DFT results

When a Ga atom (neighbours O at 1.82, 1.86 and 1.89 Å; nearest metal Ga at 3.19 Å; 1.73 Å from the defect) with the most spin in its sphere at an O vacancy (charge +1; the missing O was bonded to 1 In, 1 Ga and 1 Zn; nearest metals Ga at 1.7 Å, Zn at 2.1 Å, In at 2.4 Å, Zn at 3.0 Å and Ga at 3.5 Å) in amorphous InGaZnO4 is calculated with LAK on r2SCAN geometries (remark: a learned potential made the glass; this form is never the stable one in HSE06), the site-projected s spin magnetisation (PAW sphere) is 0.112 electrons, the p-orbital spin population in the atom's PAW sphere is 0.113 electrons and the net spin of d character in the atom's projector augmented-wave sphere is 0.002 electrons.